Relaxed structures from a DFT study of these cases:
- C on O's site with added H near the interface of amorphous SiO2 on amorphous InGaZnO4
- C on O's site near the interface of amorphous SiO2 on amorphous InGaZnO4

They can include metastable forms and reference structures, such as a clean host or a free molecule. Learned potentials proposed many of the starting structures, and made any amorphous part.

A periodic cell (CGa20HIn20O149Si35Zn20, charge +4, net moment 1 μB), relaxed in r2SCAN:
246
Lattice="11 0 0 0 11 0 0 0 26.3236" pbc="T T T"
Si 9.336 10.056 0.127
O 4.739 10.247 0.131
O 7.645 9.936 0.241
O 6.763 1.875 0.382
O 9.816 0.514 0.477
Zn 8.903 2.112 0.468
Zn 0.483 5.787 0.518
O 1.582 7.462 0.488
O 4.679 3.705 0.56
Ga 6.297 0.145 0.698
O 2.175 2.466 0.739
O 2.076 10.36 0.825
In 5.414 5.767 0.859
O 9.575 6.028 0.959
O 6.565 7.495 1.167
O 10.037 9.021 1.199
In 8.576 7.563 1.779
Ga 0.949 8.741 1.81
Zn 3.081 3.843 1.926
O 9.2 3.256 2.025
O 1.174 4.737 2.132
In 1.941 0.97 2.192
O 6.09 10.832 2.49
Zn 4.697 9.378 2.6
O 4.37 5.399 2.674
Ga 10.824 3.591 2.757
O 2.859 8.436 2.762
O 0.132 7.504 3.086
Zn 7.959 2.475 3.192
O 6.117 2.868 3.208
O 0.788 10.217 3.2
O 0.569 2.032 3.372
O 3.553 10.941 3.35
O 3.254 2.565 3.472
O 8.209 8.556 3.574
Zn 3.782 6.994 3.711
Zn 7.557 10.34 3.71
Ga 5.643 4.544 3.761
O 7.108 5.667 3.771
Zn 0.954 5.91 3.782
In 5.09 1.236 3.97
O 8.65 0.919 4.096
Ga 2.352 9.734 4.066
O 5.215 8.272 4.288
O 10.501 4.513 4.412
In 10.71 0.611 4.655
Zn 6.934 7.443 4.736
In 10.009 8.204 4.681
O 2.506 6.157 4.953
In 8.552 4.958 5.131
Ga 2.614 2.196 5.165
O 6.367 10.966 5.235
O 1.724 0.624 5.52
O 4.957 4.673 5.492
O 7.436 3.259 5.663
O 2.654 9.047 5.694
O 10.04 9.95 5.734
O 8.644 6.937 5.775
O 4.326 1.875 5.932
Zn 5.22 9.469 5.886
O 0.228 7.074 6.053
In 7.955 1.185 6.183
Zn 10.918 3.607 6.179
Ga 3.276 4.991 6.244
O 1.92 3.574 6.297
O 10.059 1.858 6.355
Ga 1.943 7.532 6.439
Ga 5.843 3.523 6.713
O 6.34 8.108 6.966
O 9.519 4.774 7.161
In 2.163 10.522 7.293
O 3.198 6.497 7.416
Ga 10.035 6.63 7.406
O 4.348 10.173 7.523
O 6.317 1.852 7.579
Zn 10.117 9.798 7.633
Ga 4.67 0.997 7.666
O 3.998 3.962 7.801
Zn 4.953 7.192 7.816
O 8.006 10.708 7.926
O 6.545 4.578 8.147
O 1.533 8.646 8.07
Ga 7.562 8.851 8.125
O 2.893 1.323 8.335
Zn 10.418 1.675 8.343
Ga 2.427 3.105 8.335
O 9.273 8.128 8.263
O 0.373 0.012 8.405
Ga 8.284 4.059 8.457
O 0.461 6.165 8.696
O 8.612 2.286 8.79
O 0.653 3.207 8.851
Ga 7.234 1.01 9.184
In 2.147 7.218 9.448
Zn 4.985 4.136 9.488
O 5.287 0.747 9.581
O 4.343 7.755 9.556
Ga 0.009 4.713 9.703
O 9.193 4.991 9.813
O 6.954 8.945 9.882
In 4.895 9.726 9.905
Zn 0.854 9.834 9.989
O 3.283 3.243 10.235
O 2.794 10.222 10.413
In 3.064 1.244 10.672
Ga 8.248 6.352 10.675
O 6.91 3.841 10.84
O 5.543 5.493 10.854
O 2.97 6.032 10.908
O 10.28 10.543 10.859
O 7.571 0.605 10.989
C 6.758 5.089 11.158
O 1.338 8.305 11.244
In 8.44 9.655 11.231
Ga 4.473 6.96 11.338
O 0.588 4.947 11.448
Zn 2.486 4.322 11.632
O 9.646 2.527 11.666
O 9.204 7.526 11.672
Ga 10.59 0.98 11.967
O 4.775 8.714 12.01
O 1.366 1.599 12.101
In 7.642 2.318 12.171
O 3.895 0.404 12.423
In 0.273 6.953 12.442
In 2.727 9.412 12.607
Zn 10.597 3.84 12.697
O 5.658 2.499 12.949
O 4.458 6.299 13.227
O 7.621 9.329 13.177
O 9.889 0.009 13.485
Si 4.893 1.131 13.451
O 2.905 4.323 13.575
O 10.086 5.524 13.614
Ga 5.73 9.165 13.632
O 1.966 6.984 13.683
Zn 8.658 7.793 13.685
H 5.207 6.769 13.768
O 10.512 8.408 13.849
O 6.001 0.048 13.877
O 1.361 10.379 13.931
Si 3.054 5.905 14.045
In 1.763 1.578 14.234
O 8.219 2.001 14.216
O 10.873 2.667 14.236
Zn 7.944 0.043 14.264
Si 10.831 9.918 14.285
O 6.222 7.497 14.408
O 3.989 9.272 14.513
O 3.936 1.777 14.614
In 4.819 3.697 14.63
O 6.362 4.923 14.975
Si 9.493 2.535 15.106
Si 9.677 5.449 15.183
O 8.437 6.56 15.268
Si 6.78 6.38 15.466
O 9.08 4.021 15.597
O 3.532 5.743 15.601
O 10.367 10.068 15.837
O 10.905 5.813 16.136
Si 4 9.572 16.135
O 1.7 1.807 16.221
O 9.728 1.572 16.372
O 5.389 10.372 16.378
O 7.884 10.804 16.433
O 2.742 10.416 16.657
Si 9.498 0.034 16.798
O 4.328 3.705 16.87
O 6.44 6.802 16.971
O 4.183 8.218 16.981
Si 3.458 5.113 17.118
O 6.136 1.746 17.215
Si 6.469 0.147 17.256
Si 2.321 0.853 17.336
O 1.94 4.844 17.529
Si 0.454 5.525 17.633
Si 4.862 2.498 17.916
Si 5.189 7.32 17.878
O 3.659 1.458 18.058
O 4.276 5.997 18.177
O 0.577 6.985 18.298
O 9.799 10.734 18.329
O 10.469 4.547 18.449
O 1.248 0.638 18.513
O 6.534 10.614 18.767
O 5.831 8.086 19.147
Si 10.815 0.643 19.244
O 10.046 2.062 19.302
O 5.326 3.191 19.281
O 2.62 8.098 19.578
Si 1.176 7.379 19.74
Si 10.302 3.585 19.751
Si 5.92 9.571 19.861
O 4.385 9.924 20.232
O 3.136 3.996 20.4
O 0.196 8.402 20.508
O 0.666 3.523 20.593
Si 4.721 3.869 20.631
O 1.381 6.024 20.581
O 0.038 0.021 20.699
O 9.106 4.145 20.702
O 5.279 5.375 20.838
Si 3.35 8.838 20.832
Si 1.785 4.55 21.075
O 6.752 9.671 21.227
Si 0.608 9.691 21.416
O 2.215 9.646 21.648
O 4.082 7.677 21.715
O 5.036 2.969 21.927
Si 5.013 6.398 22.069
Si 8.848 3.947 22.288
O 7.589 2.985 22.529
O 6.474 6.925 22.464
O 1.919 4.621 22.675
Si 6.817 10.32 22.738
O 6.133 0.787 22.785
Si 6.148 2.381 22.944
O 8.911 7.971 22.864
O 10.935 9.632 22.861
O 10.223 3.417 22.953
O 8.408 10.541 23.032
O 8.533 5.357 23.093
O 4.35 5.526 23.291
Si 7.849 6.841 23.26
Si 9.466 9.393 23.437
O 6.135 9.379 23.843
Si 2.911 5.011 23.875
O 5.775 2.821 24.473
Si 10.609 3.399 24.528
O 2.339 6.309 24.681
O 0.756 2.3 24.818
O 2.978 3.667 24.803
O 7.577 6.904 24.873
O 9.652 9.363 25.033
O 2.851 9.056 25.057
O 3.007 0.878 25.164
O 9.144 3.128 25.226
O 10.932 4.876 25.165
Si 2.261 2.331 25.432
In 8.741 5.218 25.596
In 6.176 8.429 25.609
Si 2.763 7.532 25.655
Si 3.148 10.423 25.906
Si 5.97 3.176 26.038
O 4.319 7.221 26.11
O 6.896 4.518 26.268

A periodic cell (CGa20HIn20O149Si35Zn20, charge +4, net moment 1 μB), relaxed in r2SCAN:
246
Lattice="11 0 0 0 11 0 0 0 26.3236" pbc="T T T"
O 6.909 4.533 0.001
Si 9.346 10.083 0.098
O 7.651 9.985 0.196
O 4.714 10.265 0.184
O 6.764 1.898 0.448
O 9.836 0.533 0.484
Zn 8.894 2.12 0.495
Zn 0.494 5.793 0.524
O 1.594 7.463 0.504
O 4.673 3.743 0.592
Ga 6.291 0.159 0.721
O 2.146 2.512 0.717
O 2.031 10.388 0.791
In 5.449 5.803 0.915
O 9.598 6 1.015
O 10.039 9.024 1.147
O 6.7 7.466 1.151
Ga 0.929 8.771 1.821
Zn 3.043 3.894 1.918
In 8.683 7.57 1.894
In 1.821 1.012 2.134
O 9.163 3.207 2.089
O 1.117 4.766 2.179
O 6.043 10.88 2.503
Zn 4.558 9.479 2.556
O 4.33 5.461 2.674
Ga 10.748 3.655 2.833
O 2.682 8.514 2.806
O 10.974 7.531 3.081
O 0.689 10.311 3.136
Zn 7.899 2.447 3.241
O 3.452 0.016 3.281
O 6.082 2.92 3.26
O 3.222 2.648 3.442
O 0.57 2.121 3.457
Zn 3.683 7.063 3.673
O 8.191 8.603 3.668
Ga 5.561 4.588 3.795
Zn 0.855 5.967 3.798
Zn 7.385 10.334 3.823
O 7.024 5.714 3.89
In 4.989 1.294 3.96
Ga 2.226 9.887 4.106
O 8.548 0.891 4.204
O 5.12 8.345 4.163
O 10.369 4.583 4.473
In 10.62 0.644 4.644
Zn 6.824 7.505 4.759
In 9.992 8.222 4.778
O 2.424 6.212 4.925
Ga 2.46 2.268 5.073
O 6.164 0.015 5.265
In 8.426 5.008 5.287
O 1.711 0.613 5.415
O 4.795 4.706 5.483
O 2.643 9.089 5.681
O 7.288 3.31 5.788
O 10.55 9.89 5.797
O 4.168 1.963 5.895
O 8.63 7.003 5.877
Zn 5.003 9.438 5.854
O 0.229 7.059 6.147
Zn 10.799 3.676 6.249
Ga 3.122 4.994 6.221
In 7.838 1.278 6.289
O 10.048 1.888 6.326
O 1.804 3.601 6.287
Ga 1.952 7.57 6.438
Ga 5.615 3.58 6.747
O 6.184 8.025 6.784
In 1.912 10.531 7.222
O 9.408 4.837 7.329
O 3.19 6.476 7.379
Ga 9.98 6.694 7.474
O 4.226 10.197 7.528
O 8.063 10.565 7.528
Ga 4.421 1.026 7.555
O 6.05 1.884 7.606
Zn 9.935 9.9 7.622
Ga 7.465 8.822 7.835
O 3.908 3.95 7.88
O 6.386 4.951 7.922
Zn 5.262 6.671 7.859
O 1.64 8.649 8.181
O 2.69 1.284 8.278
Zn 10.291 1.689 8.317
O 9.173 8.162 8.316
Ga 2.312 3.079 8.385
O 0.245 0.002 8.511
O 8.422 2.283 8.492
Ga 7.962 4.096 8.516
O 0.499 3.242 8.837
O 0.38 6.211 8.827
Ga 6.765 1.494 9.322
In 2.341 7 9.34
O 4.457 7.635 9.441
O 6.799 9.021 9.571
In 4.737 9.669 9.636
O 4.985 0.747 9.694
Zn 4.839 4.194 9.72
Ga 10.787 4.725 9.657
Zn 0.922 9.643 9.922
O 8.944 4.806 9.981
O 6.533 3.262 10.063
O 3.032 3.14 10.232
O 3.533 5.645 10.595
In 8.317 9.713 10.748
O 2.793 10.173 10.729
O 7.553 0.68 10.79
In 3.076 1.184 10.764
O 6.37 5.919 10.996
O 10.322 10.195 10.974
O 1.499 8.011 11.071
Ga 8.117 5.95 11.154
Ga 4.853 6.852 11.202
O 0.446 4.962 11.456
Zn 2.442 4.389 11.552
O 9.167 7.335 11.647
O 9.593 2.28 11.655
In 7.592 2.579 11.757
Ga 10.549 0.703 11.975
O 4.757 8.561 11.982
O 1.139 1.685 12.122
In 0.219 6.979 12.278
Zn 10.943 3.381 12.421
In 2.728 8.982 12.674
O 7.574 9.496 12.723
O 3.629 1.276 12.829
O 5.981 2.721 12.989
C 8.614 4.842 13.048
O 4.466 5.971 13.189
Ga 5.784 9.183 13.442
O 5.933 0.116 13.541
O 2.461 4.202 13.486
O 2.063 6.863 13.479
Zn 8.55 8.028 13.456
Si 5.056 1.482 13.562
H 5.267 5.608 13.632
O 9.901 10.957 13.598
Zn 7.907 0.152 13.792
O 9.415 5.38 13.828
O 10.418 8.241 13.817
O 1.341 10.083 13.756
Si 3.031 5.665 14
In 2.031 2.078 14.063
O 10.794 2.889 14.285
Si 10.856 9.758 14.271
O 6.81 7.731 14.355
O 8.143 1.989 14.487
O 4.15 9.225 14.461
O 6.495 5.174 14.858
O 4.738 2.034 15.037
Si 9.562 2.436 15.21
In 6.432 3.177 15.268
Si 6.908 6.596 15.523
O 3.421 5.64 15.564
Si 9.516 5.279 15.667
O 10.423 9.841 15.836
O 8.928 3.814 15.945
O 8.516 6.484 15.909
O 1.99 2.132 16.034
Si 4.096 9.724 16.03
O 0.014 5.505 16.105
O 10.008 1.389 16.326
O 5.514 10.479 16.294
O 2.844 10.678 16.332
O 7.997 10.786 16.558
Si 9.621 10.877 16.785
O 6.207 7.016 16.869
O 4.052 8.484 17.046
Si 2.47 1.06 17.122
O 4.658 3.851 17.052
Si 3.553 5.077 17.084
Si 6.577 0.173 17.269
O 6.347 1.848 17.257
O 2.07 4.664 17.577
Si 0.619 5.38 17.651
Si 5.021 7.493 17.869
O 3.796 1.511 17.972
Si 5 2.551 17.998
O 4.15 6.153 18.125
O 1.326 0.831 18.22
O 0.715 6.896 18.192
O 10.003 10.635 18.312
O 10.552 4.497 18.475
O 6.441 10.707 18.794
Si 0.003 0.647 19.119
O 5.759 8.174 19.136
O 10.138 2.008 19.272
O 5.439 3.05 19.449
O 2.661 8.098 19.569
Si 1.227 7.35 19.667
Si 10.362 3.518 19.778
Si 5.86 9.639 19.889
O 4.334 9.96 20.313
O 3.185 3.972 20.391
O 0.221 8.376 20.408
O 0.398 0.021 20.53
O 1.405 5.988 20.504
O 0.712 3.491 20.64
Si 4.753 3.818 20.711
O 9.123 4.046 20.682
O 5.337 5.319 20.867
Si 3.367 8.788 20.869
Si 1.836 4.543 21.067
O 6.719 9.712 21.236
Si 0.657 9.653 21.341
O 4.13 7.617 21.69
O 2.213 9.473 21.751
O 4.977 2.969 22.052
Si 5.076 6.369 22.079
Si 8.843 3.919 22.279
O 6.527 6.94 22.432
O 7.56 2.988 22.539
O 1.986 4.689 22.658
O 10.859 9.735 22.712
O 6.09 0.787 22.849
O 8.939 7.993 22.848
Si 6.773 10.323 22.768
Si 6.136 2.38 23.016
O 10.208 3.391 22.963
O 8.571 5.363 23.014
O 8.358 10.563 23.044
Si 7.901 6.836 23.229
O 4.423 5.531 23.327
Si 9.454 9.438 23.397
Si 2.968 5.027 23.885
O 6.108 9.351 23.856
O 5.802 2.826 24.543
Si 10.604 3.415 24.537
O 2.405 6.31 24.715
O 0.761 2.319 24.799
O 3.003 3.664 24.781
O 7.626 6.885 24.84
O 9.697 9.434 24.986
O 2.868 9.06 25.07
O 3.014 0.894 25.162
O 10.933 4.899 25.154
O 9.148 3.152 25.258
Si 2.263 2.346 25.416
In 8.747 5.238 25.649
In 6.251 8.418 25.632
Si 2.795 7.545 25.692
Si 3.14 10.438 25.911
Si 5.975 3.199 26.104
O 4.352 7.266 26.178

A periodic cell (CGa20HIn20O149Si35Zn20, charge +4, net moment 1 μB), relaxed in r2SCAN:
246
Lattice="11 0 0 0 11 0 0 0 26.3236" pbc="T T T"
Si 9.301 10.075 0.103
O 7.613 9.967 0.218
O 4.692 10.26 0.216
O 9.774 0.541 0.449
O 6.736 1.896 0.365
Zn 8.857 2.143 0.503
Zn 0.482 5.811 0.531
O 1.586 7.48 0.515
O 4.667 3.741 0.552
Ga 6.275 0.171 0.715
O 2.171 2.514 0.729
O 2.016 10.393 0.803
In 5.436 5.781 0.896
O 9.575 6.021 0.995
O 6.662 7.461 1.156
O 10.015 9.052 1.178
Ga 0.947 8.794 1.829
Zn 3.051 3.888 1.936
In 8.643 7.581 1.872
O 9.122 3.242 2.088
In 1.864 1.024 2.166
O 1.116 4.767 2.165
Zn 4.587 9.481 2.53
O 6.066 10.897 2.506
O 4.332 5.439 2.677
Ga 10.742 3.654 2.807
O 2.755 8.52 2.81
O 0.024 7.534 3.079
O 0.736 10.296 3.152
O 3.495 0.012 3.288
Zn 7.909 2.461 3.292
O 6.086 2.93 3.255
O 0.504 2.085 3.367
O 3.206 2.635 3.479
O 8.194 8.648 3.646
Zn 3.708 7.052 3.681
Ga 5.575 4.594 3.813
Zn 0.891 5.954 3.8
Zn 7.408 10.381 3.843
O 7.036 5.731 3.868
In 5.012 1.3 3.984
Ga 2.268 9.892 4.123
O 8.577 0.917 4.241
O 5.189 8.305 4.165
O 10.398 4.585 4.451
In 10.669 0.669 4.671
Zn 6.865 7.528 4.775
In 10.031 8.235 4.757
O 2.447 6.229 4.942
Ga 2.56 2.288 5.176
O 6.175 0.012 5.269
In 8.47 5.014 5.264
O 1.771 0.637 5.436
O 4.849 4.741 5.515
O 8.539 7.058 5.709
O 2.719 9.088 5.683
O 7.318 3.337 5.772
O 10.63 9.886 5.759
Zn 5.018 9.455 5.877
O 4.27 2 5.95
O 0.219 7.034 6.148
Zn 10.874 3.716 6.25
In 7.898 1.325 6.337
O 10.106 1.934 6.332
O 1.862 3.65 6.287
Ga 3.179 5.031 6.272
Ga 1.964 7.584 6.442
Ga 5.655 3.599 6.79
O 6.23 8.029 6.775
O 9.454 4.914 7.269
In 2.021 10.547 7.264
O 3.237 6.531 7.388
O 8.159 10.542 7.424
O 4.268 10.224 7.547
Ga 10.182 6.664 7.637
Zn 10.021 9.906 7.59
Ga 4.517 1.049 7.655
O 6.146 1.927 7.659
Ga 7.546 8.833 7.811
O 3.976 4.012 7.929
Zn 5.312 6.719 7.935
O 6.446 4.93 8.015
O 1.602 8.625 8.13
O 9.257 8.142 8.228
O 2.755 1.346 8.283
Zn 10.376 1.726 8.333
O 0.305 0.03 8.475
O 8.501 2.325 8.5
Ga 2.422 3.144 8.508
Ga 8.091 4.147 8.546
O 0.577 3.277 8.858
O 0.509 6.172 8.907
Ga 6.85 1.572 9.41
In 2.436 7.066 9.385
O 4.509 7.678 9.474
O 6.893 9.043 9.53
O 5.055 0.779 9.67
In 4.846 9.692 9.714
Zn 5.113 4.401 9.797
Ga 10.898 4.703 9.798
O 9.056 4.957 9.933
Zn 0.895 9.633 9.89
O 3.081 3.13 10.33
O 6.681 3.265 10.263
O 2.758 10.152 10.493
O 3.618 5.667 10.58
In 3.08 1.151 10.719
O 7.593 0.625 10.826
O 6.375 5.981 10.874
In 8.332 9.615 10.869
O 10.324 10.206 10.93
O 1.516 8.05 11.105
Ga 8.121 5.879 11.25
Ga 4.875 6.905 11.361
O 9.673 2.361 11.537
O 0.583 4.955 11.549
Zn 2.62 4.428 11.645
O 9.124 7.389 11.649
Ga 10.503 0.734 11.91
O 4.841 8.776 11.907
In 7.605 2.366 11.999
O 1.219 1.55 12.155
In 0.211 7.013 12.31
Zn 0.106 3.317 12.441
O 3.744 0.461 12.611
In 2.792 9.219 12.587
O 7.57 9.552 12.828
O 5.674 2.511 12.953
C 8.539 4.973 13.079
O 4.487 6.455 13.165
Si 4.879 1.173 13.523
O 2.93 4.438 13.546
Zn 8.532 8.035 13.516
Ga 5.76 9.148 13.532
O 1.933 7.042 13.594
O 9.921 10.961 13.556
H 7.914 4.306 13.69
O 9.527 5.45 13.742
O 10.418 8.298 13.818
O 5.949 0.049 13.946
O 1.358 10.198 13.884
Si 3.145 6.057 13.953
Zn 7.915 0.093 14.079
O 8.276 2.024 14.064
In 1.827 1.398 14.226
O 10.91 2.768 14.244
O 6.768 7.705 14.335
Si 10.827 9.795 14.292
In 4.817 3.837 14.533
O 4.061 9.155 14.503
O 3.972 1.896 14.679
O 6.383 5.074 14.896
Si 9.534 2.451 15.036
Si 6.79 6.519 15.468
Si 9.494 5.309 15.558
O 3.521 5.828 15.556
O 9.004 3.823 15.76
O 8.416 6.446 15.799
O 10.355 9.88 15.844
O 10.945 5.641 16.087
Si 3.973 9.581 16.095
O 9.791 1.402 16.217
O 1.641 1.873 16.16
O 5.378 10.297 16.431
O 2.742 10.557 16.436
O 7.865 10.757 16.415
Si 9.483 10.912 16.741
O 4.414 3.778 16.803
O 6.156 7.019 16.83
Si 3.481 5.142 17.044
O 3.908 8.317 17.083
Si 6.468 0.121 17.249
O 6.133 1.723 17.181
Si 2.309 0.919 17.252
O 1.987 4.762 17.48
Si 0.53 5.462 17.614
Si 4.876 2.534 17.844
Si 4.996 7.423 17.878
O 3.63 1.54 17.978
O 4.197 6.033 18.172
O 0.648 6.95 18.216
O 9.799 10.698 18.284
O 1.26 0.6 18.427
O 10.507 4.543 18.453
O 6.525 10.64 18.784
O 5.729 8.133 19.133
Si 10.829 0.616 19.167
O 10.086 2.049 19.223
O 5.312 3.214 19.231
O 2.624 8.092 19.581
Si 10.322 3.552 19.74
Si 1.183 7.361 19.69
Si 5.869 9.608 19.863
O 4.336 9.971 20.247
O 3.129 3.978 20.414
O 0.184 8.38 20.444
O 1.359 5.996 20.519
O 0.051 0.005 20.628
O 0.665 3.496 20.614
Si 4.721 3.876 20.595
O 9.107 4.083 20.682
O 5.257 5.391 20.807
Si 3.33 8.85 20.837
Si 1.779 4.545 21.072
O 6.69 9.673 21.239
Si 0.577 9.672 21.367
O 4.076 7.694 21.714
O 2.173 9.621 21.651
O 5.069 2.979 21.886
Si 5.004 6.408 22.045
Si 8.847 3.925 22.275
O 6.467 6.931 22.435
O 7.605 2.947 22.54
O 1.902 4.682 22.671
O 6.087 0.788 22.814
O 8.895 7.971 22.838
O 10.884 9.642 22.803
Si 6.766 10.319 22.751
Si 6.142 2.385 22.938
O 10.217 3.42 22.968
O 8.522 5.35 23.038
O 8.36 10.54 23.024
Si 7.844 6.828 23.222
O 4.35 5.537 23.273
Si 9.43 9.4 23.409
Si 2.916 5.032 23.868
O 6.098 9.378 23.867
O 5.761 2.86 24.456
Si 10.606 3.422 24.541
O 2.372 6.313 24.721
O 0.755 2.324 24.824
O 2.984 3.671 24.77
O 7.582 6.891 24.837
O 9.626 9.383 25.008
O 2.857 9.065 25.076
O 3.009 0.895 25.172
O 10.924 4.911 25.162
O 9.155 3.159 25.268
Si 2.264 2.353 25.425
In 8.733 5.252 25.617
In 6.22 8.417 25.627
Si 2.78 7.546 25.69
Si 3.124 10.44 25.921
Si 5.951 3.203 26.025
O 4.336 7.256 26.167
O 6.893 4.53 26.267

A periodic cell (CGa20HIn20O149Si35Zn20, net moment 1 μB), relaxed in r2SCAN:
246
Lattice="11 0 0 0 11 0 0 0 26.3236" pbc="T T T"
O 6.851 4.546 0.013
Si 9.298 10.086 0.086
O 7.604 9.979 0.152
O 4.685 10.304 0.175
O 9.738 0.563 0.407
O 6.698 1.904 0.395
O 1.548 7.482 0.521
Zn 8.818 2.156 0.634
O 4.605 3.763 0.574
Zn 0.467 5.793 0.577
Ga 6.27 0.169 0.727
O 2.114 2.526 0.727
O 2.007 10.431 0.806
In 5.411 5.812 0.958
O 9.576 6.023 1.043
O 6.703 7.452 1.164
O 9.997 9.056 1.157
Ga 0.911 8.783 1.884
Zn 3.006 3.906 1.97
In 8.69 7.578 1.983
In 1.864 1.04 2.199
O 9.064 3.246 2.196
O 1.087 4.774 2.206
O 6.101 10.853 2.501
Zn 4.617 9.451 2.61
O 4.318 5.439 2.702
O 2.661 8.504 2.82
Ga 10.697 3.668 2.881
O 10.93 7.538 3.107
O 6.052 2.925 3.184
O 0.72 10.313 3.157
O 3.509 10.983 3.263
O 0.485 2.092 3.385
O 3.188 2.587 3.437
Zn 7.897 2.534 3.533
Zn 3.668 7.055 3.695
O 8.199 8.605 3.741
Ga 5.597 4.584 3.811
O 7.066 5.709 3.943
Zn 0.819 5.974 3.884
Zn 7.41 10.349 3.91
In 5.039 1.274 3.96
O 5.133 8.291 4.138
Ga 2.262 9.896 4.134
O 8.591 0.869 4.293
O 10.366 4.611 4.508
In 10.68 0.653 4.698
Zn 6.822 7.489 4.814
O 2.435 6.222 4.94
In 10.007 8.246 4.861
Ga 2.593 2.288 5.162
O 6.112 10.962 5.264
O 1.829 0.627 5.391
In 8.421 5.037 5.438
O 4.822 4.68 5.483
O 7.333 3.215 5.624
O 2.754 9.083 5.688
O 10.788 9.866 5.816
O 4.316 2.004 5.927
Zn 4.992 9.395 5.873
O 8.652 7.056 5.989
O 1.892 3.638 6.245
O 0.267 7.054 6.176
Zn 10.902 3.712 6.295
Ga 3.174 5.022 6.251
In 7.974 1.302 6.407
O 10.175 1.911 6.354
Ga 1.991 7.594 6.483
Ga 5.658 3.528 6.744
O 6.183 7.975 6.769
O 8.245 10.418 7.233
In 2.031 10.557 7.235
O 9.503 4.811 7.331
O 3.228 6.483 7.397
Ga 4.565 1.009 7.618
Ga 10.06 6.682 7.564
Zn 10.087 9.885 7.646
O 4.293 10.194 7.575
O 6.186 1.855 7.678
O 6.592 4.945 7.692
Ga 7.55 8.776 7.726
Zn 5.363 6.602 7.946
O 4.041 3.989 7.952
O 2.832 1.313 8.238
O 1.707 8.65 8.178
Zn 10.447 1.727 8.385
O 9.253 8.184 8.385
O 0.38 0.035 8.485
O 8.54 2.213 8.489
Ga 2.499 3.078 8.545
Ga 8.004 4.055 8.592
O 0.664 3.285 8.819
O 0.436 6.189 8.843
In 2.377 6.979 9.38
O 6.875 9.164 9.419
Ga 6.877 1.461 9.515
O 4.494 7.606 9.458
Ga 10.82 4.69 9.683
In 4.812 9.633 9.673
O 5.124 0.723 9.788
Zn 4.981 4.214 9.909
O 8.99 4.892 9.943
Zn 1.078 9.655 9.935
O 6.725 3.301 9.969
O 3.247 3.08 10.335
In 8.514 9.419 10.641
O 3.506 5.639 10.668
O 6.311 5.894 10.724
O 2.925 10.139 10.753
O 10.435 10.175 10.837
O 7.83 0.705 10.954
In 3.286 1.14 11.019
O 1.505 7.993 11.085
O 9.996 2.373 11.317
Ga 8.034 5.846 11.337
Ga 4.851 6.816 11.253
O 0.521 4.968 11.417
O 9.122 7.361 11.485
Zn 2.425 4.316 11.558
In 7.993 2.848 11.725
Ga 10.705 0.733 11.787
O 4.758 8.501 12.046
O 1.383 1.473 12.065
In 0.138 6.934 12.234
O 6.018 2.589 12.503
O 7.499 9.357 12.499
Zn 10.746 3.634 12.586
In 2.714 8.88 12.729
Zn 7.931 0.223 13.046
C 8.246 4.792 12.974
O 3.767 1.303 13.097
O 4.425 5.932 13.273
Zn 8.465 7.944 13.389
O 9.955 10.933 13.356
O 2.396 4.17 13.489
O 1.983 6.831 13.474
Ga 5.794 9.236 13.474
O 6.015 0.108 13.569
Si 5.303 1.58 13.577
O 9.663 5.192 13.625
O 10.34 8.226 13.72
O 1.339 9.986 13.812
In 1.986 2.018 14.022
Si 2.943 5.633 14.005
H 5.137 5.875 13.991
O 8.297 1.913 14.065
Si 10.789 9.744 14.147
O 10.9 2.686 14.241
In 6.807 3.792 14.385
O 6.823 7.954 14.5
O 4.123 9.219 14.495
Si 9.528 2.331 15.029
O 5.404 2.4 14.951
O 6.015 5.528 15.237
Si 9.542 5.225 15.304
O 3.215 5.644 15.588
Si 6.912 6.786 15.64
O 8.924 3.76 15.683
O 8.509 6.394 15.684
O 10.261 9.838 15.689
O 2.195 2.106 15.989
O 10.956 5.433 16.039
Si 4.068 9.714 16.057
O 9.857 1.358 16.253
O 5.404 10.591 16.295
O 2.76 10.578 16.431
O 7.907 10.697 16.694
Si 9.512 10.839 16.708
Si 2.504 1.036 17.127
O 4.432 3.761 17.087
Si 3.495 5.063 17.075
O 6.509 7.333 17.092
O 4.137 8.477 17.088
Si 6.493 0.169 17.325
O 6.345 1.783 17.467
Si 0.494 5.366 17.587
O 2 4.785 17.67
Si 5.117 7.493 17.909
O 3.812 1.413 18.018
Si 4.979 2.526 17.966
O 4.282 6.119 18.024
O 1.291 0.967 18.182
O 0.485 6.88 18.183
O 10.06 10.595 18.2
O 10.486 4.436 18.451
O 6.307 10.548 18.811
Si 10.978 0.641 19.031
O 10.063 1.957 19.28
O 5.608 8.069 19.348
O 5.332 3.085 19.447
Si 1.03 7.32 19.641
O 2.491 8.03 19.563
Si 10.303 3.475 19.75
Si 5.715 9.589 19.953
O 3.102 4.083 20.434
O 0.041 8.369 20.382
O 4.176 9.906 20.367
O 0.399 10.994 20.436
O 1.184 5.987 20.533
O 0.641 3.46 20.651
Si 4.673 3.841 20.693
O 9.07 3.997 20.676
O 5.316 5.316 20.898
Si 3.213 8.707 20.861
Si 1.714 4.569 21.079
Si 0.527 9.641 21.289
O 6.566 9.737 21.308
O 3.969 7.548 21.707
O 2.051 9.366 21.763
O 4.88 2.973 22.038
Si 4.987 6.357 22.09
Si 8.763 3.908 22.265
O 7.474 2.98 22.528
O 6.409 6.98 22.484
O 10.689 9.816 22.63
O 1.866 4.731 22.675
O 8.838 8.009 22.841
Si 6.629 10.335 22.831
O 5.969 0.809 22.919
O 8.474 5.377 22.931
Si 6.035 2.409 23.015
O 10.101 3.392 23.01
O 8.214 10.564 23.125
Si 7.815 6.833 23.222
O 4.339 5.504 23.33
Si 9.345 9.454 23.4
Si 2.876 5.04 23.891
O 5.963 9.359 23.909
O 5.723 2.904 24.527
Si 10.524 3.424 24.582
O 2.355 6.337 24.727
O 0.692 2.331 24.82
O 2.917 3.673 24.771
O 7.584 6.87 24.837
O 9.672 9.422 24.973
O 2.828 9.078 25.095
O 2.956 0.91 25.151
O 10.877 4.917 25.168
O 9.096 3.168 25.346
Si 2.2 2.356 25.435
In 8.696 5.257 25.713
Si 2.752 7.564 25.718
In 6.21 8.415 25.672
Si 3.108 10.465 25.931
Si 5.91 3.219 26.102
O 4.307 7.272 26.202
